Computed values

We ran rev-vdW-DF2 on Si-terminated PtSi(011) with subsurface interstitial O (axis convention b < a < c, θ(O) = 1.3 nm⁻², preferred site 0–2.37 Å deep) (remark: metastable, as a structure with a displaced host atom lies lower) and found that its wavenumber ν̃ of the lowest of three localised oxygen vibrations in a static lattice is 260 cm-1, its O vib. freq. (fixed host, 2nd highest of 3 modes) is 513 cm-1 and its vibrational wavenumber of O in the frozen host (highest of its three modes) is 664 cm-1.